Formula & Symmetry & System & Functional & Formation enthalpy [eV/atom] \\
\hline
rock-salt TmTe & Fm-3m & 4f electrons in the valence & GGA-PBEsol & -1.56 \\